Th3P4 (I-43d): theory against experiment

Bulk modulus
- lab: 126 GPa
- calculated, r²SCAN: 111 GPa

Lattice constant a
- lab: 8.6 Å (Th3P4 type)
- lab: 8.62 Å (Th3P4 type)
- lab: 8.618 Å (Th3P4 type)
- calculated, r²SCAN: 8.675 Å

Formation energy
- lab: -1195.1 kJ/mol, or -1.7695 eV/atom (formation enthalpy, 298 K, relative to white phosphorus)
- lab: -273 kcal/mol, or -1.691 eV/atom (formation enthalpy, single crystal, 298 K)
- calculated, HSE: -1.642 eV/atom
- calculated, r2SCAN+rVV10: -1.638 eV/atom
- calculated, r²SCAN: -1.63 eV/atom